formula & system & method & remark & initial-state In 1s binding energy relative to the average for indium in the defect-free film [eV] & initial-state chemical shift of the In 1s XPS binding energy from the same atom's defect-free value [eV] \\
\hline
amorphous In-Ga oxide (In:Ga = 2:1) & In atom (bonded to 6 O; 3.41 Å from the defect) at interstitial H (charge +1; as a hydroxyl; nearest metals In at 2.5 Å, In at 2.6 Å, In at 2.7 Å, In at 2.7 Å and Ga at 3.2 Å) & r2SCAN & not checked against measurements; a learned potential made the glass; without the cell's charged background, about 0.2 eV higher per unit of positive charge; with the core hole its sign may differ & 0.06 & 0.15 \\
In$_2$O$_3$ (amorphous) & In atom (with a share of the trapped electrons; neighbours O at 2.08, 2.20, 2.23 and 2.27 Å; nearest metal In at 3.09 Å; 1.98 Å from the defect) at an O vacancy (charge 0; the missing O was bonded to 4 In; nearest metals In at 1.7 Å, In at 2.0 Å, In at 2.3 Å, In at 2.7 Å and In at 3.4 Å) & r2SCAN & not checked against measurements; a learned potential made the glass; with the core hole its sign may differ & 0.50 & 0.31 \\